Simulation summary

formula  symmetry  theory  result
tetragonal Ir2 W1 Zn1  P4/mmm, No. 123  r2SCAN  D(E$_F$) 0.42 per eV per atom
CsRbPbSe2  C2/m  r2SCAN+rVV10  magnitude of the Rb quadrupole coupling constant 13.1 MHz; highest ν$_{NQR}$(Rb) 6.54 MHz; electric field gradient V$_{zz}$ at Pb -29.4 ×10²¹ V/m²; asymmetry parameter of the electric field gradient at Pb 0.12
orthorhombic Au1 Ge1 Te3 Y1  Cmcm, No. 63  r2SCAN+rVV10  occupation n_4d per Y atom 2.0; occupation n_5d per Au atom 9.6; mean energy of the filled gold 5d states measured from the Fermi level -5.23 eV; occupation n_4s per Ge atom 1.9; mean energy of the filled germanium 4s states measured from the Fermi level -7.76 eV; occupation n_4p per Ge atom 2.1
orthorhombic Al4 Er1 Ni1  Cmcm, No. 63  r2SCAN  occupation n_5d per Er atom 2.4; mean energy of the filled erbium 5d states measured from the Fermi level -2.63 eV; occupation n_3d per Ni atom 8.9; mean energy of the filled nickel 3d states measured from the Fermi level -2.64 eV; occupation n_3p per Al atom 2.2; mean energy of the filled aluminum 3p states measured from the Fermi level -3.61 eV